r2SCAN+SOC run on Ba4CuAu2 in No. 12 (remark: doubtful: it includes the strain energy of another functional's geometry) finished: energy of mixing from Ba4Au3 and Ba4Cu3 in the C2/m structure = -10.23 meV/atom